DFT-r2SCAN predicts that diffusion of interstitial bromine in molybdenum (Mo) (#229) (highest saddle point for 3D diffusion, Br coordinated by 5 Mo, host Mo displaced from lattice sites) (remark: rough, from a coarse k-mesh) has a relaxation volume of 24.9 Å3.
DFT-HSE06 predicts that the In_C–V_C center in carbon (C) (#227) (at the global minimum of its migration energy profile) (remark: the same calculation in r2SCAN missed its lab check) has a defect relaxation volume in charge state +1 at EF = E_VBM of 9.0 Å3 and a relaxation volume (charge state +1, electron reservoir at the CBM) of 9.9 Å3.
DFT-r2SCAN predicts that the B_C–N_C center in 4H-silicon carbide (energetically preferred configuration in each charge state) (remark: not checked against measurements) has a defect relaxation volume in charge state +1 at EF = E_VBM of 2.1 Å3, a relaxation volume (charge state +1, electron reservoir at the CBM) of 2.5 Å3, a ∂E^f/∂ε_biax, (001) plane, tensile ε > 0, q = +1, EF = VBM of -57 meV/%, a strain sensitivity of the defect formation energy under [100] uniaxial tensile stress, signed minimum over orientations (q = +1, Fermi level at VBM) of -51 meV/% and a formation energy change per unit tensile strain under [100] uniaxial stress, highest value over orientations, q = +1, EF at the valence band maximum of 34 meV/%.
DFT-HSE06 gives the point defect O_i in monoclinic zirconium dioxide (#14) (energetically preferred configuration in each charge state) (remark: not checked against measurements) a defect relaxation volume in charge state -2 at EF = E_VBM of 1.1 Å3, a relaxation volume (charge state -2, electron reservoir at the CBM) of 2.3 Å3, a ∂E^f/∂ε_biax, (001) plane, tensile ε > 0, q = -2, EF = VBM of -18 meV/% and a formation energy strain slope, uniaxial tension ∥ [100], q = -2, EF − E_VBM = 0 of 9 meV/%.
DFT-r2SCAN gives the point defect Au_i in monoclinic hafnia (#14) (energetically preferred configuration in each charge state) (remark: not checked against measurements) a defect relaxation volume in charge state +1 at EF = E_VBM of 11.8 Å3, a relaxation volume (charge state +1, electron reservoir at the CBM) of 12.7 Å3, a ∂E^f/∂ε_biax, (001) plane, tensile ε > 0, q = +1, EF = VBM of -215 meV/% and a formation energy strain slope, uniaxial tension ∥ [100], q = +1, EF − E_VBM = 0 of -41 meV/%.
DFT-r2SCAN gives the point defect Ge_Ni in CaF2-type nickel disilicide (remark: not checked against measurements) a relaxation volume of 15.8 Å3, a dE_f/dε for biaxial strain in the (001) plane, tension positive of -97 meV/% and a slope of defect formation energy vs. axial tensile strain, uniaxial stress in the [100] direction of -29 meV/%.
DFT-HSE06 predicts that W on Hf's site in HfZrO4 (Pc) (an ordered alloy, in its lowest form at each charge) (remark: not checked against measurements) has a relaxation volume ΔV_rel of the 0 charge state of -2.6 Å3.
DD-r²SCAN predicts that the P_N–F_i center in gallium nitride (GaN) (energetically preferred configuration in each charge state) (remark: not checked against measurements) has a defect relaxation volume in charge state -1 at EF = E_VBM of 22.1 Å3, a relaxation volume (charge state -1, electron reservoir at the CBM) of 16.1 Å3, a ∂E^f/∂ε_biax, (001) plane, tensile ε > 0, q = -1, EF = VBM of -390 meV/%, a strain sensitivity of the defect formation energy under [100] uniaxial tensile stress, signed minimum over orientations (q = -1, Fermi level at VBM) of -139 meV/% and a formation energy change per unit tensile strain under [100] uniaxial stress, highest value over orientations, q = -1, EF at the valence band maximum of -116 meV/%.
DFT-PBEsol predicts that interstitial Al in α-quartz SiO2 (P3221) (in the lowest form on its migration path) (remark: a rival form or path lies close; not checked against measurements) has a defect relaxation volume in charge state +3 at EF = E_VBM of -8.2 Å3 and a relaxation volume (charge state +3, electron reservoir at the CBM) of 29.3 Å3.
DD-r²SCAN predicts that C on As's site next to a vacancy of As in zinc-blende GaAs (F-43m) (in its lowest form at each charge) (remark: the pair may not be bound) has a defect relaxation volume in charge state -2 at EF = E_VBM of -48.0 Å3, a relaxation volume (charge state -2, electron reservoir at the CBM) of -84.5 Å3, a biaxial strain coefficient of the defect formation energy ((001) plane, tensile positive), lowest value over all orientations, charge state -2, Fermi energy at the valence-band edge of 156 meV/%, a biaxial strain coefficient of the defect formation energy ((001) plane, tensile positive), highest value over all orientations, charge state -2, Fermi energy at the valence-band edge of 441 meV/%, a strain sensitivity of the defect formation energy under [110] uniaxial tensile stress, signed minimum over orientations (q = -2, Fermi level at VBM) of 71 meV/% and a formation energy change per unit tensile strain under [110] uniaxial stress, highest value over orientations, q = -2, EF at the valence band maximum of 225 meV/%.
DFT-r2SCAN gives the point defect Mo_Ni in nickel monosilicide (NiSi) (#62) a defect relaxation volume (192-site supercell) of 8.0 Å3, a d_min(defect–Si) of 2.35 Å, a displacement of the Mo defect atom from its site center of 0.16 Å and a Bader charge of the Mo defect atom of 0.14 e.
DFT-r2SCAN predicts that the point defect Cu_Al in CsCl-type nickel monoaluminide (remark: not checked against measurements) has a relaxation volume of -1.9 Å3, a dE_f/dε for biaxial strain in the (001) plane, tension positive of 15 meV/% and a slope of defect formation energy vs. axial tensile strain, uniaxial stress in the [100] direction of 5 meV/%.
RPBE gives the point defect F_C in rock-salt tantalum carbide (#225) (remark: not checked against measurements) a relaxation volume of 6.0 Å3, a dE_f/dε for biaxial strain in the (001) plane, tension positive of -191 meV/% and a slope of defect formation energy vs. axial tensile strain, uniaxial stress in the [100] direction of -81 meV/%.
DD-r²SCAN predicts that the point defect S_Si in zinc-blende SiGe (#216) (chemically ordered alloy, most stable configuration at every charge state) (remark: not checked against measurements) has a relaxation volume ΔV_rel of the 0 charge state of 4.4 Å3, a biaxial strain coefficient of the formation energy, (001) plane, tensile strain positive, charge state q = 0 of -31 meV/% and a ∂E_form/∂ε for [110] uniaxial loading with free lateral relaxation, tensile strain positive, charge 0 of -15 meV/%.
DFT-r2SCAN predicts that the point defect Zr_i in zirconium trialuminide (Al3Zr) (#221) has a defect relaxation volume (216-site supercell) of 34.3 Å3 and a d_min(defect–Al) of 2.61 Å.
DFT-r2SCAN gives the point defect Ir_Si in iridium monosilicide (IrSi) (#62) (remark: the crystal distorts easily, so it may depend on the cell; may depend on the cell's size) a defect relaxation volume (192-site supercell) of 2.6 Å3, a d_min(defect–Ir) of 2.56 Å, a displacement of the Ir defect atom from its site center of 0.23 Å and a Bader charge of the Ir defect atom of -0.25 e.
DFT-r2SCAN predicts that B on Al's site next to a vacancy of N in wurtzite AlN (P63mc) (in its lowest form at each charge) (remark: not checked against measurements) has a relaxation volume ΔV_rel of the 0 charge state of -8.5 Å3, a biaxial strain coefficient of the formation energy, (001) plane, tensile strain positive, charge state q = 0 of 132 meV/%, a minimum ∂E_form/∂ε over orientations, uniaxial tension along [100] with lateral relaxation, charge state 0 of 6 meV/% and a strain derivative of the defect formation energy for uniaxial stress along [100] (tensile strain positive), charge state 0, maximum over defect orientations of 131 meV/%.
DFT-HSE06 gives the N_O–V_La center in hexagonal lanthana (energetically preferred configuration in each charge state) (remark: not checked against measurements) a defect relaxation volume in charge state +2 at EF = E_VBM of 9.2 Å3, a relaxation volume (charge state +2, electron reservoir at the CBM) of 10.9 Å3, a ∂E^f/∂ε_biax, (001) plane, tensile ε > 0, q = +2, EF = VBM of 39 meV/%, a strain sensitivity of the defect formation energy under [100] uniaxial tensile stress, signed minimum over orientations (q = +2, Fermi level at VBM) of 5 meV/% and a formation energy change per unit tensile strain under [100] uniaxial stress, highest value over orientations, q = +2, EF at the valence band maximum of 9 meV/%.
DFT-r2SCAN gives the S_Si–F_i center in silicon (Si) (energetically preferred configuration in each charge state) a relaxation volume ΔV_rel of the 0 charge state of 9.6 Å3, a biaxial strain coefficient of the formation energy, (001) plane, tensile strain positive, charge state q = 0 of -74 meV/%, a minimum ∂E_form/∂ε over orientations, uniaxial tension along [110] with lateral relaxation, charge state 0 of -95 meV/% and a strain derivative of the defect formation energy for uniaxial stress along [110] (tensile strain positive), charge state 0, maximum over defect orientations of 26 meV/%.
DFT-r2SCAN predicts that the point defect H_i in osmium (Os) (#194) (H at its preferred site, with 6 Os in its coordination shell) (remark: rough, from a coarse k-mesh) has a relaxation volume of 2.2 Å3.
DFT-HSE06 gives the point defect Li_i in cubic boron arsenide (at the global minimum of its migration energy profile) (remark: not checked against measurements) a defect relaxation volume in charge state +1 at EF = E_VBM of 7.2 Å3 and a relaxation volume (charge state +1, electron reservoir at the CBM) of 6.1 Å3.
DFT-HSE06 predicts that the point defect Al_Ge in alpha-quartz germania (energetically preferred configuration in each charge state) (remark: not checked against measurements) has a relaxation volume ΔV_rel of the 0 charge state of 4.2 Å3.
RPBE predicts that the point defect F_i in nickel (Ni) (#225) (ferromagnetic state, most favorable site, F–Ni coordination number 4) (remark: rough, from a coarse k-mesh) has a relaxation volume of 15.9 Å3.
DFT-r2SCAN gives the point defect V_Al in Ni5Al3 (#65) (m2m site (multiplicity 4), a shorter than b) a defect relaxation volume (128-site supercell) of -6.1 Å3.
RPBE gives the point defect Be_Sc in L12 scandium trialuminide (remark: not checked against measurements) a relaxation volume of -4.5 Å3, a min. slope of formation energy vs. (001) in-plane biaxial tensile strain across orientational variants of the defect of 31 meV/%, a biaxial strain coefficient of the defect formation energy ((001) plane, tensile positive), highest value over all orientations of 47 meV/%, a minimum ∂E_form/∂ε over orientations, uniaxial tension along [100] with lateral relaxation of 6 meV/% and a dE_f/dε for uniaxial stress ∥ [100] (ε > 0 in tension, max. over orientations) of 19 meV/%.
DFT-PBEsol gives a pair made of a vanadium dopant on a titanium site and the titanium vacancy in C54 titanium disilicide (#70) (at the global minimum of its migration energy profile) (remark: a rival form or path lies close; not checked against measurements) a relaxation volume of -8.1 Å3.
RPBE predicts that the point defect Ni_Ti in alpha-titanium (remark: the same calculation in PBEsol missed its lab check) has a relaxation volume of -8.1 Å3, a dE_f/dε for biaxial strain in the (001) plane, tension positive of 57 meV/% and a slope of defect formation energy vs. axial tensile strain, uniaxial stress in the [100] direction of 17 meV/%.
DD-r²SCAN predicts that the point defect Y_Al in α-aluminum oxide (energetically preferred configuration in each charge state) (remark: not checked against measurements) has a relaxation volume ΔV_rel of the 0 charge state of 13.0 Å3, a biaxial strain coefficient of the formation energy, (001) plane, tensile strain positive, charge state q = 0 of -464 meV/% and a ∂E_form/∂ε for [100] uniaxial loading with free lateral relaxation, tensile strain positive, charge 0 of -164 meV/%.
DFT-PBEsol gives the Ge_Nb–V_Nb center in niobium (Nb) (at the global minimum of its migration energy profile) (remark: this method missed its lab check) a relaxation volume of -11.6 Å3.
DD-r²SCAN gives the point defect P_Ga in gallium phosphide (GaP) (energetically preferred configuration in each charge state) (remark: not checked against measurements) a defect relaxation volume in charge state +2 at EF = E_VBM of -1.7 Å3, a relaxation volume (charge state +2, electron reservoir at the CBM) of -7.4 Å3, a ∂E^f/∂ε_biax, (001) plane, tensile ε > 0, q = +2, EF = VBM of 11 meV/% and a formation energy strain slope, uniaxial tension ∥ [110], q = +2, EF − E_VBM = 0 of 5 meV/%.
DFT-HSE06 gives the C_O–F_O center in bixbyite indium(III) oxide (energetically preferred configuration in each charge state) (remark: not checked against measurements) a defect relaxation volume in charge state +1 at EF = E_VBM of 7.5 Å3, a relaxation volume (charge state +1, electron reservoir at the CBM) of 13.5 Å3, a biaxial strain coefficient of the defect formation energy ((001) plane, tensile positive), lowest value over all orientations, charge state +1, Fermi energy at the valence-band edge of -186 meV/%, a biaxial strain coefficient of the defect formation energy ((001) plane, tensile positive), highest value over all orientations, charge state +1, Fermi energy at the valence-band edge of 88 meV/%, a strain sensitivity of the defect formation energy under [110] uniaxial tensile stress, signed minimum over orientations (q = +1, Fermi level at VBM) of -124 meV/% and a formation energy change per unit tensile strain under [110] uniaxial stress, highest value over orientations, q = +1, EF at the valence band maximum of 61 meV/%.
DFT-r2SCAN gives the point defect B_i in trinickel silicide (Ni3Si) (#221) (B at its preferred site, with 6 Ni in its coordination shell) (remark: rough, from a coarse k-mesh) a relaxation volume of 9.8 Å3.